Calculated properties

At the r²SCAN level, orthorhombic SrPdO₃ (Cmcm) (remark: doubtful) shows a mean electronic relative permittivity of 8.522 and a long-wavelength refractive index (mean over directions) of 2.919. At the PET-MAD-S 1.6 (machine-learned potential) level, tetragonal GaAl₂BN₄ (I4̄) shows a bulk modulus of 225 GPa. According to HSE06, Si2CGe (P63mc) has a formation energy of 0.39 eV per atom. According to HSE06, orthorhombic Ba₂Au₃Pb (Pmm2) (using the Ba₂Au₃Ge cell parameters) has a lowest optical phonon at the zone centre (negative if imaginary) of 30.54 cm⁻¹. At the r²SCAN level, tetragonal ScPd₂Ag (P4/mmm) (remark: without LO-TO splitting) shows a highest zone-center phonon frequency of 211 cm⁻¹. At the HSE06 level, cubic Li₂CuAs (F4̄3m) (remark: doubtful: it includes the strain energy of another functional's geometry) shows a formation energy of -0.60 eV per atom. According to MS1, NaLi2Se2S7 (Imm2) has a theoretical band gap of 0.00 eV. At the rVV10 level, VTeSe (P2/m) shows a volume of 23.7 Å³ per atom.